DFT results

an O vacancy near the interface of orthorhombic HfO2(100) on amorphous SiO2, 1.8 Å into the orthorhombic HfO2 from interface 1, at a site bonded to 3 Hf by HSE (remark: one site in one model; a metastable level; this method missed its lab check; includes rebonding) => optical (0 → -1) transition level above the o-HfO2 VBM 6.19 eV, ionic relaxation energy in charge state -1 after a vertical transition from charge state 0 0.99 eV, optical (-1 → 0) transition level above the o-HfO2 VBM 3.37 eV, ionic relaxation energy in charge state 0 after a vertical transition from charge state -1 1.82 eV, mass-weighted distortion ΔQ (0/-1) 7.9 amu^½ Å